Calculated properties

free-standing (101) slab of polar orthorhombic (Pca21) HfO2 with 12 cation layers, polarization along the c axis, (1×2) surface cell, 1 O²⁻ added to the positive side and 1 removed from the negative side per 73 Å²
functional: r2SCAN+rVV10
remark: not checked against measurements
relative change in interlayer spacing from the bulk value for cation layers 1 and 2 (layer 1 at the positive face of the polarisation): -20.4 %
relative change in interlayer spacing from the bulk value for cation layers 2 and 3 (layer 1 at the positive face of the polarisation): 9.4 %
relative change in interlayer spacing from the bulk value for cation layers 3 and 4 (layer 1 at the positive face of the polarisation): -1.2 %
relative change in interlayer spacing from the bulk value for cation layers 4 and 5 (layer 1 at the positive face of the polarisation): -0.2 %
relative change in interlayer spacing from the bulk value for cation layers 5 and 6 (layer 1 at the positive face of the polarisation): -0.2 %
relative change in interlayer spacing from the bulk value for cation layers 6 and 7 (layer 1 at the positive face of the polarisation): 0.0 %

isolated slab with 2 metal-atom layers built from bulk antipolar Pbca Hf0.5Zr0.5O2 in the (100) orientation, Miller indices referred to a 10.0 × 5.2 × 5.1 Å cell, alternating Hf and Zr planes, clean surface
functional: r2SCAN+rVV10
remark: this method missed its lab check
(d_1,2 − d_bulk)/d_bulk for cation planes numbered from the surface (mean over both sides of the slab): -7.0 %

substrate-free ZrO2 film 6 cation layers thick, cut parallel to the (001) plane of the monoclinic P21/c crystal, after replacement of 1 O with 1 NH per 27 Å² on each of the two surfaces
functional: r2SCAN+rVV10
remark: not checked against measurements
(d_1,2 − d_bulk)/d_bulk for cation planes numbered from the surface (mean over both sides of the slab): 0.9 %
(d_2,3 − d_bulk)/d_bulk for cation planes numbered from the surface (mean over both sides of the slab): 1.4 %
(d_3,4 − d_bulk)/d_bulk for cation planes numbered from the surface (mean over both sides of the slab): 1.2 %

free-standing (110)-oriented anatase TiO2 film (I41/amd, 8 cation layers thick), clean surface
functional: r2SCAN+rVV10
remark: this method missed its lab check
(d_1,2 − d_bulk)/d_bulk for cation planes numbered from the surface (mean over both sides of the slab): -42.7 %
(d_2,3 − d_bulk)/d_bulk for cation planes numbered from the surface (mean over both sides of the slab): 27.9 %
(d_3,4 − d_bulk)/d_bulk for cation planes numbered from the surface (mean over both sides of the slab): -19.5 %
(d_4,5 − d_bulk)/d_bulk for cation planes numbered from the surface (mean over both sides of the slab): 18.5 %